Computed values

* Cl_O in low-density a-InGaZnO4 (5.53 g/cm³), O site, d(O–Ga) = 1.81, 1.90 Å and d(O–In) = 2.14 Å in the pristine structure, EF = E_CBM, chemical potentials from ½Cl2 and ½O2: HSE06 (relaxed in HSE06) (remark: a learned potential made the glass; not checked against measurements; one site in one model; the ion has left its site, so it's more like an interstitial near a neutral vacancy) formation energy (charge -1) 2.49 eV
* gaseous HfCl(OMe), name: chloro(methoxo)hafnium: B2GP-PLYP-D3(BJ)//ωB97X-D3(BJ) (remark: not checked against measurements) anion vertical detachment energy 0.83 eV
* bare Mo(110) vs. AlN(0001), surface Al atoms ¾ NH2-capped and ¼ NH3-capped, initial uptake of bis(cyclopentadienyl)dihydridomolybdenum with no inhibitor, P_prec = 10 Pa: transition-state theory on rev-vdW-DF2//r²SCAN+rVV10 (no better than guessing on published processes) (remark: this method missed its lab check on sticking probabilities; first steps on ideal surfaces, not a film's selectivity; this approach missed its lab check on selectivity; uptake on Mo(110) may be too high) log10 of the uptake rate on Mo(110) over that on AlN (150 °C) 34.7, log10 of the uptake rate on Mo(110) over that on AlN (250 °C) 28.9, log10 of the uptake rate on Mo(110) over that on AlN (350 °C) 25.0
* AlClI2(ads) → AlI2(ads) + Cl(ads) on CoAl(110) with mixed Al/Co termination: harmonic transition-state theory on rev-vdW-DF2 (remark: this method missed its lab check on barriers; an adsorbate has partly split) log10 of the forward rate constant in s⁻¹ (200 °C) 1.9, log10 of the forward rate constant in s⁻¹ (300 °C) 3.8, log10 of the forward rate constant in s⁻¹ (400 °C) 5.2
* polar orthorhombic Hf0.5Zr0.5O2 containing Si on 6.25% of cation sites and uncompensated V_O on 3.12% of O sites, zero external stress, one special quasi-random Hf15Zr15Si2O62 cell, domain-wall-free switching with interchange of the spacer and polar layers: r²SCAN+rVV10 (remark: the polar phase is strongly distorted) volume per cation site (at the transition state) 33.17 Å³, computed band gap (at the transition state) 1.4 eV
* amorphous ternary oxide containing indium and zinc in a mole ratio of 1 to 1, Zn atom (with a share of the trapped electrons; neighbours O at 1.93, 1.95 and 2.02 Å; nearest metal In at 2.64 Å; 2.88 Å from the defect) at interstitial H (charge -1; as a hydroxyl; nearest metals Zn at 2.4 Å, Zn at 2.6 Å, Zn at 2.7 Å, Zn at 2.7 Å and Zn at 2.9 Å): r2SCAN meta-GGA (remark: such values missed their lab check; a learned potential made the glass; it may ionize in a larger cell; metals trap two of the electrons, and in HSE06 such forms are almost never as stable as charge +1; includes a lasting rearrangement of the glass) quadrupole coupling C_Q of ⁶⁷Zn 10.7 MHz, field-gradient asymmetry η 0.26
* stepped Mo(321) with one top-plane Mo atom replaced by Ta: rev-vdW-DF2 (remark: this method missed its lab check on pure metals) substitution energy (Ta taken from solid Ta, Mo returned to solid Mo) -0.31 eV, segregation energy (from the like site 4.0 Å deep, negative if this site is favored) 0.18 eV
* Li2CdGe (No. 225), r2SCAN-optimized geometry: HSE06 hybrid DFT (remark: the lattice has imaginary phonons at 295 K in one or more functionals) product ρλ of resistivity and mean free path (constant mean free path) 12.2 ×10⁻¹⁶ Ω m²
* reaction ZrCl3(OSiH3)(g) + e⁻ → ZrCl2(OSiH3)(g) + Cl⁻(g): CCSD(T)//ωB97X-D3(BJ) (remark: not checked against measurements) thermochemical threshold energy at 0 K 1.46 eV
* O/TiN(111) (1 ML in bulk-continuation N sites, 1/3 of the O present as OH), N atom (in a molecule with no bond to the surface; bonded to H and 3 C; donating an H bond to O) of intact adsorbed NMe3, coverage 1.08 × 10¹⁴ cm⁻²: r²SCAN+rVV10 (remark: an idealized termination) bond length N-H 1.16 Å, bond length N-C 1.47 Å, hydrogen-bond length from H to its acceptor (donated to O) 1.31 Å, height above the adsorbate-free surface's top heavy atom 2.4 Å
* diamond-cubic Ge (Fd-3m), Cu on Ge's site: DD-RSH-CAM + a hydrogenic model with r²SCAN's band mass (remark: an unsure finite-size correction; spin-orbit coupling matters here, and is left out; less sure for a partly filled d or f shell; this method missed its lab check) transition level above valence band (0/-1) 0.01 eV, transition level below conduction band (0/-1) 0.70 eV; vs lab value: Ge (Fd-3m): defect level above the valence band = 0.32 eV (for Cu, acceptor), defect level below the conduction band = 0.26 eV (for Cu, acceptor)
* NiSi (Pnma), off-center N on Si's site: r2SCAN meta-GGA relaxation volume (192-site supercell) -2.3 Å³, distance from the defect atom to the nearest Si atom 1.87 Å, displacement of the N defect atom from the center of its site 0.76 Å, Bader charge of the N defect atom -1.75 e
* an isolated pair of neutral Cl and Y atoms, lowest electronic state found, relative to the separate atoms: scalar-relativistic PBE0 (remark: not checked against measurements) interaction energy (1.8 Å apart) -0.084 eV, interaction energy (2 Å apart) -3.599 eV, interaction energy (2.2 Å apart) -4.941 eV
* clean Si(001)-(2×1) surface, εxx = εyy = +1.5%, reaction In (second layer) + Si (top layer) → In (top layer) + Si (second layer) (direct exchange between the top two layers; the two bonded atoms swap places directly, with no adatom or vacancy to help), 2.44 nm² simulation cell: RPBE//r²SCAN+rVV10 (remark: not checked against measurements) activation barrier 0.87 eV, reverse barrier 1.45 eV
* gaseous NiCl2(NH3), name: amminedichloronickel: B2GP-PLYP-D3(BJ)//ωB97X-D3(BJ) (remark: not checked against measurements) vertical electron affinity 2.30 eV, adiabatic electron affinity 2.38 eV, anion vertical detachment energy 2.52 eV
* Se-doped GaAs (F-43m, 3.4×10²⁰ cm⁻³, 1.56% of As sites substituted), periodic charge-neutral doping, pristine r2SCAN lattice constants, SOC not included: LAK on r²SCAN geometries (remark: not checked against measurements) number of free electrons per dopant 1
* the reaction CH3CH2C(O)CHCHCHCH* + O* → CH3CHC(O)CHCHCHCH* + OH* on Ni(111): optB88-vdW//rev-vdW-DF2 (remark: the same calculation in rev-vdW-DF2 missed its lab check; the barrier may be too low, as DFT didn't follow the whole path) activation barrier from the separately adsorbed reactants 0.81 eV
* rutile TiO2 codoped with 1 Ga_Ti and 1 Cl_O per 8 f.u., lowest in energy of the arrangements tried, relaxed to σij = 0, Cm space group: GGA-PBEsol (remark: not checked against measurements) computed band gap 2.2 eV
* near-interface oxygen vacancy in a-Al2O3/a-InGaZnO4, 6.4 Å into the amorphous InGaZnO4 from interface 1, total charge 0, reaction: the O vacancy + H2 → 2 H on its cations: r²SCAN+rVV10 (remark: one path at one site in one model; an end point may not be fully relaxed; more than one step, with one saddle converged; the path dips below its end; not checked against measurements) reverse barrier 0.86 eV
* one Ta atom on free-standing monolayer 1H-WS2 with two neighbouring S vacancies in the upper face, where it lands from above, in a periodic sheet of 79 atoms: r²SCAN+rVV10 highest filled level relative to the vacuum (on the atom's side) -4.88 eV, lowest empty level relative to the vacuum (on the atom's side) -4.38 eV
* H atom transfer from adsorbed SiHBr to the Si-terminated NbSi2(10-12) surface, leaving SiBr*: rev-vdW-DF2 (remark: not checked against measurements) reaction energy (each species adsorbed separately) -0.45 eV
* amorphous SiO2 with a surface OH density of 4.1 nm⁻², band of the N-C stretch of CH3 bonded to N (mixed with the skeletal bend at Hf bonded to three N and O; N-C stretch of CH2 bonded to C and N; the higher in wavenumber of 2 such; 2 modes per cell) at the reacting site before the step O-H* + O-Hf(NEtMe)3* → (O)2Hf(NEtMe)2* + HNEtMe (earlier: Hf(NEtMe)4 binds at O-H and loses NEtMe as HNEtMe), slab model with a cell area of 1.5 nm²: GGA-PBEsol (remark: one small patch, and a learned potential made the glass) mean length of the stretching bonds 1.458 Å
* Si3N4 (amorphous, rearranged, with NH2 and NH), recoil ejection of Si(NH2) from the surface, individual trajectory after a 15.18 eV surface-normal kick toward the vacuum on Si(NH2) as a whole, linked to the slab by 3 Si–N bonds, its Si located 2.25 Å below the uppermost atom, 1.16 nm² cell at 0 K: r²SCAN molecular dynamics (remark: a learned potential made the glass) greatest force pulling the Si(NH2) back 9.87 eV/Å, rise of the Si(NH2) at the greatest force 0.980 Å, angle of its flight from the normal (as the Si(NH)(NH2) comes clear) 59 degrees, kinetic energy of its lateral motion (as the Si(NH)(NH2) comes clear) 1.01 eV, kinetic energy of its rotation and vibration (as the Si(NH)(NH2) comes clear) 0.67 eV, kinetic energy of the slab (as the Si(NH)(NH2) comes clear) 1.93 eV
* HfO2 (No. 29), diffusion of interstitial zirconium, path: the lowest for long-range travel along one line, charge +4: HSE06 hybrid DFT (remark: depends on the cell's size; a rival form or path lies close; not checked against measurements) migration volume (positive if pressure raises the barrier) -4.8 Å³, slope of the migration barrier with tensile biaxial strain in the (001) plane 105 meV/%, slope of the migration barrier with tensile strain under uniaxial stress along [100] 44 meV/%
* a-In–Ga–Zn–O with cation ratio In:Ga:Zn = 1:3:2, In atom (with a share of the trapped electrons; neighbours O at 2.14 and 2.43 Å; nearest metal Ga at 3.01 Å; 2.57 Å from the defect) at interstitial H (charge -1; as a hydroxyl; nearest metals Ga at 2.4 Å, Ga at 2.4 Å, In at 2.6 Å, In at 2.6 Å and Ga at 3.0 Å): r²SCAN ΔSCF (remark: not checked against measurements; a learned potential made the glass; it may ionize in a larger cell; metals trap two of the electrons, and in HSE06 such forms are almost never as stable as charge +1; without the cell's charged background, about 0.2 eV higher per unit of positive charge) core-level In 3d binding-energy shift (relative to its element's mean in the defect-free film) -0.58 eV
* bare ZrO2(-111) in the monoclinic phase, reaction HfCl3* → HfCl2* + Cl* (further dissociation; following HfCl4 → HfCl3* + Cl*; the grafted Hf is bonded to two O of the surface), 1.33 nm² simulation cell: transition-state theory on rev-vdW-DF2//r²SCAN+rVV10 (remark: not checked against measurements) log10 of the rate constant of crossing the barrier in s⁻¹ (100 °C) 2.7, log10 of the rate constant of crossing the barrier in s⁻¹ (200 °C) 4.8, log10 of the rate constant of crossing the barrier in s⁻¹ (300 °C) 6.2, log10 of the rate constant of crossing the barrier in s⁻¹ (400 °C) 7.2
* gas-phase reaction Ru(tmm)(CO)2 + Si(NH2)(OSiH3)3 → RuH(NHSi(OSiH3)3)(tmm)(CO)2, second reactant: a molecular model of an amino group on oxide; surface modeled: silicon oxynitride; tmm: trimethylenemethane: transition-state theory with Eckart tunneling on r²SCAN-D4//ωB97X-D3(BJ) (remark: not checked against measurements; in ωB97M-V at 300 °C it's limited by the product's own Gibbs energy, so only an upper bound; the pair has a much lower bound form, so the molecule may stay on the site instead; a species has a lower, rearranged form; needs a change of spin, so may be far slower; a species is a high-lying triplet, not what would really form) log10 of the rate constant in cm³ molecule⁻¹ s⁻¹ (100 °C, singlet path, high-pressure limit) -33.2, log10 of the rate constant in cm³ molecule⁻¹ s⁻¹ (200 °C, singlet path, high-pressure limit) -29.5, log10 of the rate constant in cm³ molecule⁻¹ s⁻¹ (300 °C, singlet path, high-pressure limit) -27.0, log10 of the rate constant in cm³ molecule⁻¹ s⁻¹ (400 °C, singlet path, high-pressure limit) -25.3
* MoF6 on the bare ruthenium (0001) surface, molecular adsorption, coverage 0.99 nm⁻²: RPA@PBEsol//r²SCAN+rVV10 (remark: not checked against measurements; at best metastable, as a reacted form is lower in r2SCAN+rVV10) adsorption energy (negative if bound) -1.76 eV
* substitutional Zn at the Al site 4.2 Å below the Al/Ni-terminated NiAl(110) surface: RPBE on rescaled rev-vdW-DF2 geometries (remark: the same calculation in rev-vdW-DF2 missed its lab check on pure metals) substitution energy (Zn taken from solid Zn, Al returned to solid Al) 0.77 eV
* otherwise H-covered (11-20) surface of 4H-SiC, reaction H2O(g) → OH* + H* (dissociative adsorption; OH goes to the Si atom and H to the C atom) at two bonded surface atoms (bare Si and bare C), 1.07 nm² simulation cell: r²SCAN+rVV10 (remark: not checked against measurements) adsorption energy before reaction (negative if bound) -1.09 eV, reaction energy (from the separated reactants to the product) -4.02 eV
* gas-phase reaction Mo(NMe2)4 + HF → MoF(NMe2)3 + HNMe2: CCSD(T)//ωB97M-V (remark: not checked against measurements; the saddle lies below the separated products; the reactants first form a complex; a lower saddle may have been missed; the barrier from the reactants' complex may be much higher) activation enthalpy at 298 K (one step, from separated reactants) -39.7 kJ/mol
* the aqueous cleavage of the Ge-N bond of Ge(OH)3-NHGe(OH)3 (a cluster model of the oxidised surface of a nitride of Ge) by HF2⁻, 3 further explicit waters, etchant at 1 mol/L, associative path: r²SCAN-D4/SMD//B3LYP-D4 (remark: this method missed its lab check) Gibbs energy of the reactant complex relative to the separated reactants (25 °C) -3.6 kJ/mol, Gibbs energy of the first intermediate relative to the separated reactants (adduct, 25 °C) -13.3 kJ/mol, Gibbs energy of the second transition state relative to the separated reactants (H transfer, 25 °C) -1.8 kJ/mol, Gibbs energy of the second intermediate relative to the separated reactants (adduct, 25 °C) -36.4 kJ/mol, Gibbs energy of the third transition state relative to the separated reactants (Ge-N breaks, 25 °C) -8.6 kJ/mol, Gibbs energy of the product complex relative to the separated reactants (25 °C) -32.7 kJ/mol